Calculated properties

Task: estimate the r2SCAN on HSE06 geometries result for a Ti vacancy defect in rutile (TiO2) (charge 0, spin 1, about C1 symmetry, nucleus: Ti with 6 O at 1.75 to 2.41 Å, 3.12 Å from the atom with the most spin) (remark: the state is in doubt).
Answer: quadrupole coupling constant eQV_zz/h for titanium-47 45.9 MHz and local spin population from Voronoi analysis 0.008 electrons